- FeIn (space group Cmmm): SOGGA11 cell volume per atom 19 Å3/atom
- Pb2Si (space group P3m1): r2SCAN meta-GGA cell volume per atom 34 Å3/atom